{"compound": "NbGaMg4O8", "space_group": "#216", "method": "DFT (PBEsol)", "lowest optical phonon at the zone centre (negative if imaginary) [cm⁻¹]": 154.5, "mean electronic relative permittivity": 3.620, "mean lattice thermal conductivity at 300 K [W/(m K)]": 13.99, "mean lattice thermal conductivity at 300 K with a single isotope of each element [W/(m K)]": 14.12, "long-wavelength refractive index (mean over directions)": 1.903, "birefringence (extraordinary less ordinary index)": 0.000}
{"compound": "diamond (carbon)", "system": "biaxially strained by +3% in the (110) plane, cell otherwise fixed", "method": "DFT (PBEsol)", "lowest optical phonon at the zone centre (negative if imaginary) [cm⁻¹]": 1194, "mean electronic relative permittivity": 5.992, "long-wavelength refractive index (mean over directions)": 2.448, "expt.": "unstrained C (diamond, Fd-3m): electronic permittivity = 5.5 (table mostly at 300 K), refractive index = 2.417 (white light)"}
{"compound": "NiYSi", "space_group": "#187", "method": "SevenNet-l3i5 (machine-learned potential)", "remark": "doubtful: it relaxed to a cell whose proportions differ from the given one's by over 8%", "lowest optical phonon at the zone centre (negative if imaginary) [cm⁻¹]": 123.5}
{"compound": "ordered Hg0.25Zn0.75S0.75Te0.25", "space_group": "#160", "system": "uniaxial strain ∥ [1-100]: +0.8%", "method": "Stillinger-Weber (force field)", "lowest optical phonon at the zone centre (negative if imaginary) [cm⁻¹]": 41.15}